Calculated properties

At the PBEsol+DMFT level, Co3Ga4Mn [#123] (under uniaxial strain of +1% in the [001] direction) shows a largest lasting moment of a d shell in the paramagnet of 2.641 μB and a largest instantaneous moment of a d shell of 3.045 μB.
According to DFT (PBEsol), MgAgCl3 [R-3] (remark: doubtful) has a hole mass (harmonic mean over directions) of 1.894 m_e.
At the rMGGAC level, AsLaMgO [#129] (remark: doubtful) shows a hole mass (harmonic mean over directions) of 0.552 m_e.
At the DFT (PBEsol) level, CP2Zn [#166] shows a density of states within about 0.2 eV of the Fermi level of 0.386 states/eV per atom and a mean Fermi velocity of 7.053 10⁵ m/s.
At the optB88-vdW level, AsPS6Ti [#146] shows a volume of 23 Å³ per atom.
According to DD-RSH-CAM, LiRuF6 [P312] (+2.4% biaxial strain in the (0001) plane) has a net magnetic moment of 0.4 μB per atom.
According to HSE06 hybrid DFT, Bi2O2Te [#139] (under uniaxial strain of +3% in the [001] direction) has a density of states within about 0.2 eV of the Fermi level of 0.035 states/eV per atom, an energy relative to the unstrained cell of 4.996 meV/atom and a uniaxial stress, positive in tension of 2.600 GPa.
According to HSE06 hybrid DFT, FeSi2 [I4/mcm] (remark: not the ground state; without LO-TO splitting) has a highest zone-center phonon frequency of 430 cm⁻¹.
According to LAK, F6K2MgZn [#225] (remark: doubtful: it includes the strain energy of another functional's geometry) has a formation energy of -3.3 eV per atom.
At the r2SCAN meta-GGA level, Ag2Li2Se4Ti [#21] shows a density of 4.087 g/cm³, a mean distance to the nearest neighbour of 2.515 Å, a lattice constant a of 6.016 Å, a lattice constant b of 13.03 Å, a lattice constant c of 6.151 Å and a mean distance from the Li site to its 18 nearest neighbours of 3.779 Å.
According to r2SCAN meta-GGA, Na2LiSbS4 [P-42m] has a density of 1.712 g/cm³, a mean distance to the nearest neighbour of 2.492 Å, a lattice constant a of 6.883 Å, a lattice constant c of 6.200 Å and a mean distance from the Sb site to its 4 nearest neighbours of 2.336 Å.
At the DFT-LDA level, SrZnOTe [P63mc] shows a hole mass (harmonic mean over directions) of 0.296 m_e.